First-principles data

Task: estimate the r2SCAN on r2SCAN+rVV10 geometries result for a surface Ti atom (bonded to 5 N, and to O of the adsorbate; 0.3 Å above the adsorbate-free surface's top heavy atom; one of 3 alike) beside the adsorbed product of the step RuO4 → RuO3* + O* on bare TiN(100) (coverage 0.86 per nm²) (remark: may be in another magnetic state; the product may have lower forms; may include a change of magnetic state).
Answer: net Bader charge of the core-ionized titanium atom, core-hole charge included 1.63 e and Ti atomic spin moment (core-hole state) 1.41 μ_B